Simulation summary

1. 4H-SiC (P63mc) at a substitutional Be doping level of 7.6×10²⁰/cm³ (1.56% of C lattice sites), charge-neutral periodic doping, quasicubic site bonded to 4 silicon atoms, cell fixed to the undoped r2SCAN lattice, dopant site symmetry 3m, no spin-orbit interaction: LAK on r2SCAN geometries (remark: not checked against measurements; another form is close in energy, and other methods may prefer it; the valence band edge is ill-defined) calculated second-lowest minority-spin in-gap impurity band, mean energy above the VBM 1.59 eV, calculated bottom of the second-lowest minority-spin impurity band in the gap above the valence band edge 1.37 eV, calculated E_max of the second-lowest minority-spin gap-state band above the VB edge 1.77 eV, filling of the second-lowest spin-minority impurity band within the gap 0.0 %, beryllium fraction of the 2nd-lowest minority-spin impurity band in the gap 26 %, 2nd-lowest minority-spin in-gap IB weight on Be's neighbors 34 %